DFT results

At the rev-vdW-DF2 level, surface-bound SiH₃I on silicon-terminated Mo₅Si₃(110) (remark: some starts fell apart, so it may be short-lived) shows a d(Si_ads–Mo_surf), shortest of 2.53 Å, a d(H_ads–Mo_surf), shortest of 1.79 Å, a max. Si-H bond length (adsorbate) of 1.72 Å and a r(Si–I) within the adsorbate of 2.50 Å.